P2₁2₁2 As₂SO₆(001)/P4₂/mnm SnO₂(101) junction by r2SCAN+rVV10 -> work of separation W_sep 0.71 J/m^2, minimum interfacial distance 1.93 Å, interface dipole potential 0.17 eV